{"formula": "Nb4N5", "sg": "I4/m", "xc": "PBEsol+DMFT", "largest paramagnetic-state d-shell local moment at long times [Bohr magnetons]": 0.066, "largest instantaneous d-shell magnetic moment [Bohr magnetons]": 1.552, "quasiparticle mass renormalisation": 1.068}
{"formula": "α-Ti3Au", "xc": "HISS", "average DOS within approximately ±0.2 eV of the Fermi level [states/eV per atom]": 0.984, "Fermi velocity averaged over the Fermi surface [10⁵ m/s]": 2.643}
{"formula": "diamond (C)", "case": "under +3% shear between [110] and [001]", "xc": "HSE06+BSE", "n at 589 nm including e–h interaction": 2.519, "experiment": "unstrained C (diamond, Fd-3m): refractive index = 2.42 (visible light)"}
{"formula": "AlB2-type ScB2", "xc": "DFT-r2SCAN", "average DOS within approximately ±0.4 eV of the Fermi level [states/eV per atom]": 0.273, "direction-averaged Drude plasma frequency [eV]": 5.567, "ωp (basal plane) [eV]": 5.689, "Drude ħω_p (c-axis component) [eV]": 5.314, "orientationally averaged ρλ figure of merit [10⁻¹⁶ Ω m²]": 10.63, "basal-plane ρλ [10⁻¹⁶ Ω m²]": 10.01}
{"formula": "Sn4Co2Mn", "sg": "R-3m", "xc": "MACE-MPA-0 (machine-learned potential)", "G_VRH [GPa]": 15.05, "Young's modulus E in the Hill approximation [GPa]": 42.34, "elastic stiffness coefficient c11 [GPa]": 88.59, "elastic stiffness coefficient c12 [GPa]": 77.04, "elastic stiffness coefficient c13 [GPa]": 55.53, "elastic stiffness coefficient c33 [GPa]": 126.6}
{"formula": "1T-HfS2", "sg": "P-3m1", "case": "uniaxial [11-20] strain of -3%", "xc": "rev-vdW-DF2", "mean atomic volume [A^3/atom]": 21.5}
{"formula": "In2Zn3O6", "sg": "R3m", "xc": "DFT (LDA)", "remark": "doubtful: it includes the strain energy of another functional's geometry", "ΔHf [eV per atom]": -1.73}
{"formula": "Pt3ZnY2", "sg": "R-3m", "case": "cell parameters taken from Y2ZnNi3", "xc": "DFT-HSE06", "theoretical band gap Eg [eV]": 0.00}
{"formula": "B3P2N", "sg": "P3m1", "xc": "PET-OMAD-S (machine-learned potential)", "mean atomic volume [A^3/atom]": 9.6}
{"formula": "CdHgTe2", "sg": "Pmn21", "case": "at 1 GPa", "xc": "OFR2", "mean atomic volume [A^3/atom]": 33.7}
{"formula": "Bi4Sn2CdBe", "sg": "I-4", "xc": "DFT-r2SCAN", "average DOS within approximately ±0.2 eV of the Fermi level [states/eV per atom]": 0.070}
{"formula": "CsNa2CuO2", "sg": "I4/mmm", "xc": "DFT-PBEsol", "effective mass of electrons [m_0]": 0.53}